Simulation summary

r2SCAN+rVV10 predicts that the band of the twist of NH2 bonded to Hf and Si (mixed with the rock of NH2 bonded to Hf and Si; the lower in wavenumber of 2 such; one mode per cell) at the reacting site before the step N-HfCl(NH2)2* + NH3 → N-Hf(NH2)3* + HCl (earlier: HfCl4 binds at N-H and loses Cl as HCl, then NH3 replaces the grafted group's Cl with NH2, releasing HCl (twice)) on β-Si$_3$N$_4$(0001) with 6.0 NH$_2$/nm² and 6.0 NH/nm² (slab model with a cell area of 1.5 nm²) (remark: such values missed their lab check in r2SCAN+rVV10) has a wave number (harmonic) of 940 1/cm and a harmonic frequency of the deuterated isotopologue (D replacing H) of 745 1/cm.
r2SCAN gives a Mo–O defect pair (Mo$_{\mathrm{In}}$–O$_{\mathrm{i}}$) in cubic In$_2$O$_3$ (charge 0, C1 symmetry, local vibrational mode: the 2nd highest of 6) (remark: its lab check passed, but had no case like this) a wave number within the harmonic approximation of 713 1/cm, a harmonic vibrational frequency with ¹⁸O substituted for ¹⁶O at the defect O atom of 707 1/cm and a harmonic vibrational frequency with one ¹⁶O atom 2.39 Å from the defect's O replaced by ¹⁸O of 699 1/cm.